DFT results

Task: estimate the vdW-DF-C09 result for Ba2ZrPbO6 [P4/mmm] (remark: doubtful).
Answer: hole effective mass (harmonic mean over directions) 1.176 m₀

Q: What does r2SCAN+rVV10 give for TaSbMo2O11 [R3m]?
A: The hole effective mass (harmonic mean over directions) is 2.411 m₀.

Task: estimate the PBEsol result for SiCO4 [C2] (at 2.5 GPa) (remark: doubtful).
Answer: hole effective mass (harmonic mean over directions) 5.896 m₀

Q: What does PBE give for Mg2ZrSnO6 [Fm-3m] (remark: doubtful)?
A: The hole effective mass (harmonic mean over directions) is 1.609 m₀.

Q: What does PBE give for SnGe4SeTe4 [Cm]?
A: The hole effective mass (harmonic mean over directions) is 0.225 m₀.

Q: What does r2SCAN give for BaCdOSe [Pm] (on the lattice of BaHgOSe)?
A: The hole effective mass (harmonic mean over directions) is 0.463 m₀.

Task: estimate the PBEsol result for La2ScAlO6 [R-3] (under uniaxial strain of +1% in the [1-100] direction, other dimensions fixed) (remark: doubtful).
Answer: hole effective mass (harmonic mean over directions) 1.401 m₀

Q: What does PBE+D4 give for InGaAl3P5 [Imm2] (biaxially strained by +2.4% in the (010) plane)?
A: The hole effective mass (harmonic mean over directions) is 0.310 m₀, the strain energy is 12.63 meV atom⁻¹ and the avg. in-plane stress (+ = tension) is 3.883 GPa.

Task: estimate the PBEsol result for LaScB2O6 [R-3] (-1.5% strain applied along the [11-20] axis) (remark: doubtful).
Answer: hole effective mass (harmonic mean over directions) 1.776 m₀

Task: estimate the PBEsol result for HfZrO4 [P-4m2] (+1% uniaxial strain along [001]) (remark: doubtful).
Answer: hole effective mass (harmonic mean over directions) 1.220 m₀

Q: What does r2SCAN give for BiSbSe3 [Cc] (remark: doubtful: it relaxed to a cell whose proportions differ from the given one's by over 8%)?
A: The hole effective mass (harmonic mean over directions) is 0.771 m₀.

Q: What does PBE give for In2GaAlP4 [R3m] (-2.4% strain applied along the [11-20] axis)?
A: The hole effective mass (harmonic mean over directions) is 0.197 m₀, the strain energy is 4.452 meV atom⁻¹ and the σ (uniaxial, tension positive) is -2.520 GPa.

Q: What does PBEsol give for LaCuOSe [P4/nmm]?
A: The hole effective mass (harmonic mean over directions) is 0.539 m₀.
When LaCuOSe (P4/nmm) is measured, the hole mass is 1.6 m_e (film, 1.7e+21 carriers per cm³, Mg-doped, degenerate, Drude analysis with Hall data, free-carrier absorption).

Task: estimate the LDA result for GeBiSbTe4 [R-3m] (+2% strain applied along the [1-100] axis) (remark: doubtful: the gap is so narrow that the bands may be inverted).
Answer: hole effective mass (harmonic mean over directions) 0.072 m₀

Q: What does PBEsol give for NaLiNb2O6 [R3] (biaxially strained by +2% in the (0001) plane)?
A: The hole effective mass (harmonic mean over directions) is 3.017 m₀, the strain energy is 5.023 meV atom⁻¹ and the avg. in-plane stress (+ = tension) is 3.774 GPa.

Q: What does r2SCAN give for PbCdSSe [P3m1] (-0.5% strain applied along the [11-20] axis)?
A: The hole effective mass (harmonic mean over directions) is 0.533 m₀, the strain energy is 0.145 meV atom⁻¹ and the σ (uniaxial, tension positive) is -0.284 GPa.

Q: What does PBEsol give for SnSi2O6 [C222] (cell parameters taken from GeSi2O6) (remark: doubtful)?
A: The hole effective mass (harmonic mean over directions) is 2.034 m₀.

Task: estimate the LDA result for Pb4Se3Te [P4mm] (remark: doubtful: the gap is so narrow that the bands may be inverted).
Answer: hole effective mass (harmonic mean over directions) 0.380 m₀

Task: estimate the PBEsol result for Mg3Zn5O8 [Pm] (-1% strain applied along the [001] axis).
Answer: hole effective mass (harmonic mean over directions) 0.814 m₀, strain energy 0.430 meV atom⁻¹ and σ (uniaxial, tension positive) -1.103 GPa

Task: estimate the PBEsol result for Al2BN3 [P63mc] (at 8 GPa).
Answer: hole effective mass (harmonic mean over directions) 0.833 m₀

Q: What does PBE give for W2TeO9 [Cmmm] (at 2.5 GPa) (remark: doubtful)?
A: The hole effective mass (harmonic mean over directions) is 1.710 m₀.

Task: estimate the RPBE result for Mg5ZnO6 [P2/m].
Answer: hole effective mass (harmonic mean over directions) 1.293 m₀

Q: What does LDA give for MgAl2S2Se2 [R-3m] (biaxially strained by -0.8% in the (0001) plane)?
A: The hole effective mass (harmonic mean over directions) is 0.880 m₀, the strain energy is 1.146 meV atom⁻¹ and the avg. in-plane stress (+ = tension) is -1.064 GPa.

Task: estimate the PBE result for Al7InN4P4 [Cm] (remark: doubtful).
Answer: hole effective mass (harmonic mean over directions) 0.446 m₀